Calculated properties

Task: estimate the HISS result for V_O defect in amorphous InGaZnO4 with a low density of 5.53 g/cm³ (168-atom supercell, sample 8) (remark: a learned potential made the glass; not checked against measurements).
Answer: energy separation EC − ET for the +2/0 transition between the lowest-energy sites of the two charge states 0.40 eV